Simulation summary

VTiBaSrO6 (No. 216), fixed SrBaZrVO6 cell by DFT (PBEsol) -> net magnetization 0.09 μB/atom
NiCoFe2Ge8 (No. 71), -1.6% isotropic strain within the (010) plane by DFT (PBEsol) -> net magnetization 0.10 μB/atom
MnK2Br4 (No. 139) by TASK (remark: not the ground state) -> net magnetization 0.71 μB/atom
CoReGe (No. 189), fixed MnCoGe cell by DFT (PBEsol) -> net magnetization 0.11 μB/atom
Pt9MnHf2 (No. 123) by r2SCAN meta-GGA -> net magnetization 0.41 μB/atom
Co4MnHf5 (No. 123) by DFT (PBEsol) -> net magnetization 0.19 μB/atom
RhCo7 (Fm-3m), +4.5% biaxial strain in the (001) plane by WC -> net magnetization 1.58 μB/atom
Fe3SrBa2O9 (No. 164) by HSE06 hybrid DFT -> net magnetization 0.80 μB/atom
FeTi2N (No. 194) by r2SCAN meta-GGA -> net magnetization 0.28 μB/atom
FePd8Cu2 (C2/m), +1% biaxial strain in the (001) plane by HSE06 hybrid DFT -> net magnetization 0.53 μB/atom
Mn2Ga2Si (P-3m1), -3% biaxial strain in the (0001) plane by DFT (PBEsol) -> net magnetization 0.65 μB/atom
MnFe2Al3 (Cmmm), at 2 GPa by WC -> net magnetization 0.52 μB/atom
CoRb2F4 (No. 139), -2% [110] uniaxial strain by DFT (PBEsol) -> net magnetization 0.43 μB/atom
MnAg2GeO5 (No. 129) by r2SCAN meta-GGA -> net magnetization 0.33 μB/atom
Fe3PtNi12 (P4/mmm) by vdW-DF-cx -> net magnetization 1.02 μB/atom
AlFe14Si (No. 65) by HSE12 -> net magnetization 2.38 μB/atom
Cu2Ti2Co (No. 164) by DFT (PBEsol) -> net magnetization 0.07 μB/atom
MoCs2F5 (No. 123) by HSE06 hybrid DFT -> net magnetization 0.00 μB/atom
Ni4Fe (No. 87) by DFT-LDA -> net magnetization 0.97 μB/atom [experiment: Fe0.2Ni0.8 (alloy, Fm-3m): saturation moment per atom = 1.04 μB]
Co3PtCu3 (R3m) by MS1 -> net magnetization 0.80 μB/atom
CrNa6S4 (No. 186), AFM, alternating (0001) planes by HSE06 hybrid DFT -> net magnetization 0.00 μB/atom
TiW3Co8 (P3m1), on the lattice of TiNb3Co8 by DFT (PBEsol) -> net magnetization 0.14 μB/atom
Ir7Ni (Fm-3m) by SCAN+rVV10 -> net magnetization 0.28 μB/atom
SnCrSrBaO6 (No. 216), +3% isotropic strain within the (001) plane by r2SCAN meta-GGA -> net magnetization 0.20 μB/atom
CoGdGe3 (No. 107), fixed LaCoGe3 cell by DFT (PBEsol) -> net magnetization 1.37 μB/atom
FeCaSrBaO6 (No. 131) by SOGGA -> net magnetization 0.40 μB/atom
γ′-AlNi3 (No. 221) by AM05 -> net magnetization 0.17 μB/atom [experiment: saturation moment per atom = 0.0575 μB (L12)]
MnAcTeO6 (No. 163) by HSE06 hybrid DFT -> net magnetization 0.44 μB/atom
Co3NbGe2 (No. 123) by PBEsol+SOC -> net magnetization 0.19 μB/atom
NiMnTe2O8 (No. 164), fixed MnNiSe2O8 cell by r2SCAN meta-GGA -> net magnetization 0.58 μB/atom
HMnOBr (No. 36) by r2SCAN meta-GGA -> net magnetization 0.00 μB/atom
Ag4Cr (No. 2), fixed CrPt4 cell by r2SCAN meta-GGA -> net magnetization 0.00 μB/atom